1. polar HfO2 (Pca2_1, No. 29) with 12.5% overall cation-site Al occupancy built up by successively filling adjacent cation layers parallel to the bc plane and 3.12% of the O positions left empty to compensate, fully relaxed Hf28Al4O62 supercell, single-domain, x_1 along the long axis and x_3 along P, with P referenced to fluorite: LDA (remark: not checked against measurements) elastic stiffness C44 86 GPa, elastic stiffness C55 45 GPa, elastic stiffness C66 101 GPa